Simulation summary

We ran HSE06 on r²SCAN geometries on Be_Si at a 60-degree perfect dislocation in elemental silicon (Si) (space group Fd-3m, no. 227) (Burgers vector 1/2⟨110⟩, line along ⟨110⟩, glide plane (111), core structure: glide set, with a 5/7 ring and its core atoms paired along the line, one defect per 15.4 Å of line) (remark: the same calculation in r2SCAN missed its lab check) and found that its defect–dislocation interaction energy, attraction counted as positive, Fermi energy 0.23 eV above the valence band edge is 1.50 eV and its defect–dislocation interaction energy, attraction counted as positive, Fermi energy 0.73 eV above the valence band edge is 0.67 eV. When an In atom (with a share of the trapped electrons; neighbours O at 2.09, 2.16, 2.31 and 2.54 Å; nearest metal In at 2.83 Å; 4.63 Å from the defect) at interstitial H (charge -1; as a hydroxyl; nearest metals In at 2.6 Å, Ga at 2.6 Å, In at 2.7 Å, Ga at 2.8 Å and In at 2.8 Å) in amorphous mixed oxide of indium, gallium and zinc in the atomic proportions 2:3:1 is calculated with LAK on r²SCAN geometries (remark: such values missed their lab check, which had only other elements; a learned potential made the glass; metals trap two of the electrons, and in HSE06 such forms are almost never as stable as charge +1; includes a lasting rearrangement of the glass), the ¹¹⁵In quadrupolar coupling constant C_Q is 283 MHz and the quadrupolar asymmetry parameter η_Q is 0.72. We ran RPBE//rev-vdW-DF2 on the reaction CH3CH(CH3)OH* → CH3CH(CH2)OH* + H* on Mo(110) precovered with 10.7 O per nm² (1.12 nm² cell) (remark: the layer has a lower arrangement that the search missed; the barrier may be too high, as the path starts above the reactants' lowest state; any barrier to entering the layer is left out) and found that its E_TS − E(gas-phase reactant) is 1.61 eV. We ran r²SCAN+rVV10 on the ligand transfer F* + HI → I* + HF, which hands I to a top Sc atom (originally bonded to 5 F) on ScF3(100) at its fivefold site (1.62 nm² cell) (remark: the saddle covers only a later part of the step; the saddle may be that of another motion) and found that its ZPVE correction to the energy barrier measured from the first point of the pathway is 0.05 eV and its zero-point contribution to the energy of the transition state above the separated reactants is 0.11 eV.